| Crystal | Case | Functional | Remark | ²H quadrupole coupling constant C_Q [MHz] | Electric field gradient asymmetry parameter |
|---|---|---|---|---|---|
| amorphous InGaZnO4 | H atom (neighbours Zn at 1.62 Å (which has 3 O), Ga at 1.83 Å (5 O); nearest O at 2.48 and 2.58 Å) at interstitial H (charge -1; as H on metal; nearest metals Zn at 1.6 Å, Ga at 1.8 Å, Ga at 2.7 Å, In at 3.1 Å and Ga at 3.3 Å) | LAK on r2SCAN geometries | such values missed their lab check, which had only other elements; a learned potential made the glass; usually not the lowest form at this charge | 0.068 | 0.26 |